First-principles data

Hf2 O1 (No. 58)
functional: r²SCAN+rVV10
electronic density of states near the Fermi level (within about 0.4 eV): 0.316 states/eV per atom

Ca1 Co6 Sb4 (No. 187), lead substitutional on antimony (Pb_{Sb}) (9-fold site), substituted fraction x = 1/12
functional: AM05
electronic density of states near the Fermi level (within about 0.4 eV): 0.879 states/eV per atom

CdO (Fm-3m), Bi substituting for Cd, 1 in 16
functional: optB86b-vdW
electronic density of states near the Fermi level (within about 0.4 eV): 0.049 states/eV per atom

Cu1 Rh3 (No. 139), silver substitutional on copper (Ag_{Cu}), 25% Ag doping
functional: optB88-vdW
electronic density of states near the Fermi level (within about 0.4 eV): 1.496 states/eV per atom

C4 Nb1 Ta2 Ti1 (No. 99), zirconium substitutional on tantalum (Zr_{Ta}) (site 1 of 2), substituted fraction x = 1/8
functional: DFT-LDA
electronic density of states near the Fermi level (within about 0.4 eV): 0.313 states/eV per atom

Ge1 Ir1 Ni2 (No. 123), copper substitutional on iridium (Cu_{Ir}), substituted fraction x = 1/8
functional: AM05
electronic density of states near the Fermi level (within about 0.4 eV): 0.836 states/eV per atom

N4 Nb1 Ta7 (No. 156)
functional: vdW-DF3-opt1
electronic density of states near the Fermi level (within about 0.4 eV): 0.427 states/eV per atom

moly disilicide (No. 62)
functional: HISS
electronic density of states near the Fermi level (within about 0.4 eV): 0.044 states/eV per atom

Al2 Co4 Ni1 Pt1 (No. 12)
functional: HSE12
electronic density of states near the Fermi level (within about 0.4 eV): 0.229 states/eV per atom
spin polarization near EF: 2.13 %
largest atomic spin magnetic moment: 2.222 μ_B

α-ditantalum carbide, cobalt substitutional on tantalum (Co_{Ta}), substituted fraction x = 1/18
functional: DFT (PBEsol)
electronic density of states near the Fermi level (within about 0.4 eV): 0.370 states/eV per atom

F3 Ir2 O2 (No. 15)
functional: DFT (PBEsol)
electronic density of states near the Fermi level (within about 0.4 eV): 0.414 states/eV per atom

silver(II) sulphate (No. 82)
functional: vdW-DF2
electronic density of states near the Fermi level (within about 0.4 eV): 0.408 states/eV per atom

TaMo3Se7Te (P1), Sb substituting for Se (site 1 of 7), 1 in 14
functional: optB88-vdW
electronic density of states near the Fermi level (within about 0.4 eV): 0.513 states/eV per atom

Cu8 Ni4 Y1 (No. 12)
functional: HSE06 hybrid DFT
electronic density of states near the Fermi level (within about 0.4 eV): 0.335 states/eV per atom

Cu9 Ge1 Zn2 (No. 123), neutral boron interstitial (Bᵢ), 48-site supercell
functional: r2SCAN meta-GGA
electronic density of states near the Fermi level (within about 0.4 eV): 0.251 states/eV per atom

Mn (P6/mmm)
functional: PBEsol+SOC
electronic density of states near the Fermi level (within about 0.4 eV): 1.169 states/eV per atom

Nb1 Ta8 (No. 139), neutral oxygen interstitial (Oᵢ), 27-site supercell
functional: r²SCAN+rVV10
electronic density of states near the Fermi level (within about 0.4 eV): 1.080 states/eV per atom

Ga2 In2 Mg1 (No. 127), mercury substitutional on indium (Hg_{In}), substituted fraction x = 1/12
functional: r²SCAN+D3(BJ)-ATM+SOC
electronic density of states near the Fermi level (within about 0.4 eV): 0.412 states/eV per atom

Mg1 Ni4 Ti1 (No. 216), gold substitutional on nickel (Au_{Ni}), substituted fraction x = 1/16
functional: r2SCAN meta-GGA
electronic density of states near the Fermi level (within about 0.4 eV): 0.811 states/eV per atom

stannous sulfide (No. 38), phosphorus substitutional on sulfur (P_{S}) (4-fold site), substituted fraction x = 1/12
functional: r²SCAN+rVV10
electronic density of states near the Fermi level (within about 0.4 eV): 0.212 states/eV per atom

Nb2 Pt1 Ta3 (No. 65)
functional: MGGAC
electronic density of states near the Fermi level (within about 0.4 eV): 0.773 states/eV per atom

hexagonal titanium diboride
functional: PBEsol+SOC
electronic density of states near the Fermi level (within about 0.4 eV): 0.143 states/eV per atom

MoReS3Te (Pm), neutral Mo interstitial, 24-atom cell
functional: r²SCAN+rVV10
electronic density of states near the Fermi level (within about 0.4 eV): 0.471 states/eV per atom

Ge2 In1 La2 (No. 127), lead substitutional on indium (Pb_{In}), substituted fraction x = 1/6
functional: DFT (PBEsol)
electronic density of states near the Fermi level (within about 0.4 eV): 0.468 states/eV per atom

Au1 Mg1 Sc2 (No. 123), silver substitutional on magnesium (Ag_{Mg}), 25% Ag doping
functional: SOGGA
electronic density of states near the Fermi level (within about 0.4 eV): 0.789 states/eV per atom

Ta2W3C5 (P-6m2), neutral C vacancy (next to 6 Ta), 40-atom cell
functional: HSE06 hybrid DFT
electronic density of states near the Fermi level (within about 0.4 eV): 0.275 states/eV per atom

Y3AgIn5 (P31m), neutral In vacancy (12-fold site), 27-atom cell
functional: v2-sregTM
electronic density of states near the Fermi level (within about 0.4 eV): 0.447 states/eV per atom

As1 C1 Ti2 (No. 166), vanadium substitutional on titanium, substituted fraction x = 1/14
functional: HSE06 hybrid DFT
electronic density of states near the Fermi level (within about 0.4 eV): 0.427 states/eV per atom

Mo2 Se8 V1 W1 (No. 25), neutral vacant selenium site (Va_{Se}) (next to 1 Mo and 2 V), 24-site supercell
functional: HSE06 hybrid DFT
electronic density of states near the Fermi level (within about 0.4 eV): 0.093 states/eV per atom
spin polarization near EF: -8.83 %
net magnetic moment of the simulation cell (spin only): 2 μ_B
largest atomic spin magnetic moment: 1.643 μ_B

Hf2 Pt3 (No. 69)
functional: DFT-LDA
electronic density of states near the Fermi level (within about 0.4 eV): 0.474 states/eV per atom

ScCu2AlGa2 (Cccm)
functional: optB86b-vdW
electronic density of states near the Fermi level (within about 0.4 eV): 0.310 states/eV per atom

anti-ThCr2Si2-type La₂BiO₂, niobium substitutional on lanthanum (Nb_{La}), 25% Nb doping
functional: HSE12s
electronic density of states near the Fermi level (within about 0.4 eV): 0.375 states/eV per atom